With the study of a defect in HSE06 (with r2SCAN's lattice and size correction), we obtain for a Te_Zr center in Er₄Zr₃O₁₂ [P1̄, No. 2] (remark: 4f levels left out) an EC − ED (HSE06) of 3.44 eV, a HSE06 defect acceptor level above the VBM of 4.07 eV and a distance of the deepest charge transition level from the closer band edge, calculated with HSE06 of 2.44 eV.
Calculations on Cl on O's site in CdC2O2N2H6I2 [P-1] with the study of a defect in HSE06 (with r2SCAN+rVV10's lattice and size correction) yield an EC − ED (HSE06) of 2.20 eV, a HSE06 defect acceptor level above the VBM of 1.84 eV and a distance of the deepest charge transition level from the closer band edge, calculated with HSE06 of 1.84 eV.
Calculations on a Naᵢ center in ilmenite-type LN with the study of a defect in HSE06 (with r2SCAN's lattice and size correction) yield an EC − ED (HSE06) of 0.93 eV, a HSE06 defect acceptor level above the VBM of 5.16 eV and a distance of the deepest charge transition level from the closer band edge, calculated with HSE06 of 0.93 eV.
Calculations on a Ru_In center in In₈SbAs₇ [F4̄3m, No. 216] with a hydrogen-like model (on r2SCAN+rVV10's band mass) (remark: a hydrogen-like estimate) yield an EC − ED (HSE06) of 0.00 eV and a distance of the deepest charge transition level from the closer band edge, calculated with HSE06 of 0.00 eV.
Calculations on O on C's site in 3C-SiC [F-43m] with the study of a defect in HSE06 (with r2SCAN's lattice and size correction) yield an EC − ED (HSE06) of 0.04 eV and a distance of the deepest charge transition level from the closer band edge, calculated with HSE06 of 0.38 eV.
Calculations on a Cᵢ center in InAlN₂ [Pna2₁, No. 33] with the study of a defect in HSE06 (with r2SCAN's lattice and size correction) yield an EC − ED (HSE06) of 0.04 eV and a distance of the deepest charge transition level from the closer band edge, calculated with HSE06 of 1.14 eV.
With the study of a defect in HSE06 (with r2SCAN's lattice and size correction), we obtain for an Al_Ge center in barium tetragermanate (BaGe₄O₉) [P321, No. 150] an EC − ED (HSE06) of 4.46 eV, a HSE06 defect acceptor level above the VBM of 1.00 eV and a distance of the deepest charge transition level from the closer band edge, calculated with HSE06 of 1.00 eV.
With the study of a defect in HSE06 (with r2SCAN+rVV10's lattice and size correction), we obtain for a Ti_Cd center in Cd₃Zn₂TeSe₄ [Imm2, No. 44] an EC − ED (HSE06) of 0.36 eV and a distance of the deepest charge transition level from the closer band edge, calculated with HSE06 of 0.36 eV.
With the study of a defect in HSE06 (with r2SCAN's lattice and size correction), we obtain for a Fe_Zn center in CdZn₂S₃ [Cc, No. 9] an EC − ED (HSE06) of 2.11 eV and a distance of the deepest charge transition level from the closer band edge, calculated with HSE06 of 0.72 eV.
With the study of a defect in HSE06 (with r2SCAN's lattice and size correction), we obtain for a Mn_Mg center in MgZnO₂ [P3m1, No. 156] an EC − ED (HSE06) of 2.20 eV and a distance of the deepest charge transition level from the closer band edge, calculated with HSE06 of 1.35 eV.
Calculations on Br on Te's site in Ga2SiTe [I-42d] with a hydrogen-like model (on r2SCAN's band mass) (remark: a hydrogen-like estimate) yield an EC − ED (HSE06) of 0.01 eV and a distance of the deepest charge transition level from the closer band edge, calculated with HSE06 of 0.01 eV.
Calculations on Sb on Ca's site in CaGa2O4 [Pna21] with a hydrogen-like model (on r2SCAN's band mass) (remark: a hydrogen-like estimate) yield an EC − ED (HSE06) of 0.04 eV.
With a hydrogen-like model (on r2SCAN's band mass), we obtain for an Al_Mg center in chalcopyrite magnesium silicon arsenide (remark: a hydrogen-like estimate) an EC − ED (HSE06) of 0.04 eV and a distance of the deepest charge transition level from the closer band edge, calculated with HSE06 of 0.04 eV.
With the study of a defect in HSE06 (with r2SCAN's lattice and size correction), we obtain for Cl on O's site in Dy2O3 [Ia-3] (remark: 4f levels left out) an EC − ED (HSE06) of 0.69 eV, a HSE06 defect acceptor level above the VBM of 5.46 eV and a distance of the deepest charge transition level from the closer band edge, calculated with HSE06 of 0.69 eV.
With the study of a defect in HSE06 (with r2SCAN's lattice and size correction), we obtain for Sr vacancy in BaSrTi2O6 [I4mm] an EC − ED (HSE06) of 2.80 eV, a HSE06 defect acceptor level above the VBM of 0.59 eV and a distance of the deepest charge transition level from the closer band edge, calculated with HSE06 of 0.59 eV.
Calculations on a Li_Sn center in stannite-type Cu₂HgSnSe₄ with a hydrogen-like model (on r2SCAN's band mass) (remark: a hydrogen-like estimate) yield an EC − ED (HSE06) of 0.01 eV and a distance of the deepest charge transition level from the closer band edge, calculated with HSE06 of 0.01 eV.
With the study of a defect in HSE06 (with r2SCAN's lattice and size correction), we obtain for a Ru_Bi center in bismuth oxyselenide (Bi₂O₂Se) [I4/mmm, No. 139] an EC − ED (HSE06) of 0.59 eV, a HSE06 defect acceptor level above the VBM of 1.03 eV and a distance of the deepest charge transition level from the closer band edge, calculated with HSE06 of 0.49 eV.
With the study of a defect in HSE06 (with r2SCAN's lattice and size correction), we obtain for a Sb_V center in barium pyrovanadate (Ba₂V₂O₇) [P1̄, No. 2] an EC − ED (HSE06) of 4.55 eV, a HSE06 defect acceptor level above the VBM of 4.18 eV and a distance of the deepest charge transition level from the closer band edge, calculated with HSE06 of 1.09 eV.
With the study of a defect in HSE06 (with r2SCAN's lattice and size correction), we obtain for Na on Sr's site in SrTi2O5 [Cmcm] an EC − ED (HSE06) of 2.53 eV, a HSE06 defect acceptor level above the VBM of 1.42 eV and a distance of the deepest charge transition level from the closer band edge, calculated with HSE06 of 1.42 eV.
With a hydrogen-like model (on r2SCAN's band mass), we obtain for an In_Be center in BeZnSi₂As₄ [I4̄, No. 82] (remark: a hydrogen-like estimate) an EC − ED (HSE06) of 0.04 eV and a distance of the deepest charge transition level from the closer band edge, calculated with HSE06 of 0.04 eV.
With the study of a defect in HSE06 (with r2SCAN's lattice and size correction), we obtain for a Sn_Mg center in Bi₂MgO₄ [C2/m, No. 12] an EC − ED (HSE06) of 0.13 eV and a distance of the deepest charge transition level from the closer band edge, calculated with HSE06 of 0.13 eV.
With the study of a defect in HSE06 (with r2SCAN's lattice and size correction), we obtain for a Bi_Sn center in SnSiO₃ [P2/c, No. 13] an EC − ED (HSE06) of 1.52 eV, a HSE06 defect acceptor level above the VBM of 2.36 eV and a distance of the deepest charge transition level from the closer band edge, calculated with HSE06 of 1.52 eV.
With the study of a defect in HSE06 (with r2SCAN's lattice and size correction), we obtain for interstitial N in In6WO12 [R-3] an EC − ED (HSE06) of 1.37 eV, a HSE06 defect acceptor level above the VBM of 2.46 eV and a distance of the deepest charge transition level from the closer band edge, calculated with HSE06 of 1.53 eV.
Calculations on a P_Sn center in tin sesquioxide (Sn₂O₃) [R3̄, No. 148] with the study of a defect in HSE06 (with r2SCAN+rVV10's lattice and size correction) yield an EC − ED (HSE06) of 1.25 eV, a HSE06 defect acceptor level above the VBM of 1.99 eV and a distance of the deepest charge transition level from the closer band edge, calculated with HSE06 of 1.25 eV.
Calculations on Sn on In's site in CdInPS [R3m] with a hydrogen-like model (on r2SCAN+rVV10's band mass) (remark: a hydrogen-like estimate) yield an EC − ED (HSE06) of 0.01 eV and a distance of the deepest charge transition level from the closer band edge, calculated with HSE06 of 0.01 eV.
With the study of a defect in HSE06 (with r2SCAN's lattice and size correction), we obtain for a N_S center in MgCdS₂ [P4̄m2, No. 115] an EC − ED (HSE06) of 2.34 eV, a HSE06 defect acceptor level above the VBM of 0.98 eV and a distance of the deepest charge transition level from the closer band edge, calculated with HSE06 of 0.98 eV.
With a hydrogen-like model (on r2SCAN+rVV10's band mass), we obtain for Zr on In's site in zinc-blende InAs [F-43m] (remark: a hydrogen-like estimate) an EC − ED (HSE06) of 0.00 eV and a distance of the deepest charge transition level from the closer band edge, calculated with HSE06 of 0.00 eV.
Calculations on a Cl_As center in Al₄SbAs₃ [P4̄3m, No. 215] with the study of a defect in HSE06 (with r2SCAN+rVV10's lattice and size correction) yield an EC − ED (HSE06) of 0.52 eV and a distance of the deepest charge transition level from the closer band edge, calculated with HSE06 of 0.52 eV.
Calculations on a Se_P center in ZnIn₂SnP₄ [I4̄2m, No. 121] with a hydrogen-like model (on r2SCAN's band mass) (remark: a hydrogen-like estimate) yield an EC − ED (HSE06) of 0.01 eV and a distance of the deepest charge transition level from the closer band edge, calculated with HSE06 of 0.01 eV.
With the study of a defect in HSE06 (with r2SCAN+rVV10's lattice and size correction), we obtain for a Hᵢ center in Bi₂O₂(SO₄) [C2/c, No. 15] an EC − ED (HSE06) of 0.80 eV, a HSE06 defect acceptor level above the VBM of 3.24 eV, a distance of the deepest charge transition level from the closer band edge, calculated with HSE06 of 0.80 eV and a HSE06 formation energy of H_i⁺ at the VBM (H₂ gas reference) of -1.42 eV.
With the study of a defect in HSE06 (with r2SCAN's lattice and size correction), we obtain for Cl on P's site in Ga3AlP4 [P-43m] an EC − ED (HSE06) of 0.20 eV and a distance of the deepest charge transition level from the closer band edge, calculated with HSE06 of 0.66 eV.
With a hydrogen-like model (on r2SCAN's band mass), we obtain for a Si_Ga center in Ga₂₇As₂₆N [P1, No. 1] (remark: a hydrogen-like estimate) an EC − ED (HSE06) of 0.01 eV and a distance of the deepest charge transition level from the closer band edge, calculated with HSE06 of 0.01 eV.